First-principles data

Calculations on an unsupported (110) film with a thickness of 3.96 nm, made of tetragonal Al2Cu [I4/mcm] (37-layer slab, Al-terminated on both sides, outermost Al–Al interlayer spacing 1.35 Å before relaxation) with PBEsol on rescaled r²SCAN geometries (remark: not checked against measurements) yield a per-atom excess energy E_exc vs. bulk (0 K, extra atoms vs. Al metal) of 0.054 eV per atom and a surface energy per nominal area at 0 K (excess atoms referenced to Al metal) of 1.18 J/m².
Calculations on a free-standing 0.78 nm diameter [110] nanowire of Al3Sc [Pm-3m] (16 atoms per repeat, as Al12Sc4) with PBEsol on rescaled r²SCAN geometries (remark: not checked against measurements) yield a per-atom excess energy E_exc vs. bulk (0 K) of 0.879 eV per atom and an energy relative to bulk, normalised to the nominal surface area (T = 0 K) of 1.61 J/m².